Calculated properties

Crystal	Case	Theory	Remark	Result
a-Si3N4 with 4.3 NH2/nm² and 4.3 NH/nm²	reaction N-H* + MoCl5 → N-MoCl4* + HCl at a full inhibitor layer of butanoic acid (bound by nPrCOOH + NH2* → C4H7O2* + NH3; 4.3 per nm²), less one molecule per cell,, 1.16 nm² cell, gas at 10 Pa	transition-state theory on r2SCAN+rVV10	not checked against measurements; from a constrained structure, not a true saddle; its edge-sharing tetrahedra may be unusually reactive; one patch of a glass that a learned potential made; the slab has a lower form; the true top may be higher; with estimated vibrations	Arrhenius activation energy at 400 °C, relative to the adsorbed state 1.35 eV; log10 of the attempt frequency for reaction from the adsorbed state in s⁻¹ at 400 °C 13.2; log k (base 10, k in s⁻¹) for the surface reaction from the adsorbed state at 400 °C 3.1; log10 of the reaction probability per impingement at T = 400 °C -8.8
CHC on Al-terminated γ-TiAl(110)	-	r2SCAN+rVV10//rev-vdW-DF2	the same calculation in rev-vdW-DF2 missed its lab check; the slab's lower magnetic state isn't used	formation energy relative to CH4(g) and H2(g) 2.32 eV